[HSE06 hybrid DFT] cubic Cu7PS6 [P2_13, No. 198]: calculated least direct gap = 2.08 eV, density = 4.85 g/cm³, energy above competing phases = 24 meV/atom